Computed values

| Compound | Space group | Method | net spin moment [μB/atom] |
|---|---|---|---|
| CaPtSb | Pnma | DFT (r2SCAN) | 0.00 |